DFT results

CaCu3Ir4O12 (Im-3), Au substituting for Cu, 1 in 6; r2SCAN meta-GGA; length of lattice vector a 7.482 Å; mean dopant–neighbour distance over the 4 closest atoms 1.989 Å; change in cell volume per atom 1.499 %